trigonal SrGaSiH [P3m1]
functional: r2SCAN shifted to the HSE06 gap
refractive index n (λ → ∞): 3.44
electronic dielectric constant: 11.8
index of refraction n for 589 nm light: 4.61
zero-frequency electronic birefringence Δn(0): 0.395
Δn at 589 nm: 0.946
optical absorption edge at 1 μm⁻¹ (direct transitions only): 1.73 eV

monoclinic RbCrP₂Se₃S₄ [C2]
functional: r2SCAN+rVV10 shifted to the HSE06 gap
refractive index n (λ → ∞): 2.38
electronic dielectric constant: 5.68
index of refraction n for 589 nm light: 2.57
zero-frequency electronic birefringence Δn(0): 0.226
Δn at 589 nm: 0.322
Abbe value: 8.1

orthorhombic Ra₂In₂O₅ [Ima2]
functional: r2SCAN shifted to the HSE06 gap
refractive index n (λ → ∞): 2.04
electronic dielectric constant: 4.14
index of refraction n for 589 nm light: 2.15
zero-frequency electronic birefringence Δn(0): 0.094
Δn at 589 nm: 0.107
optical absorption edge at 1 μm⁻¹ (direct transitions only): 2.46 eV

AcCrPuO6 [P-31c]
functional: r2SCAN shifted to the HSE06 gap
refractive index n (λ → ∞): 2.32
electronic dielectric constant: 5.36
index of refraction n for 589 nm light: 2.86
zero-frequency electronic birefringence Δn(0): 0.371
Δn at 589 nm: 0.912
optical absorption edge at 1 μm⁻¹ (direct transitions only): 2.00 eV